Simulation summary

Task: estimate the HSE result for interstitial H at the Σ3 (111)[1-10] symmetric tilt grain boundary in diamond-cubic Si (q = 0, boundary area per solute 1.16 nm²) (remark: not checked against measurements).
Answer: E_seg at the most stable segregation site, relative to an interstitial site in bulk Si (negative if bound) -0.02 eV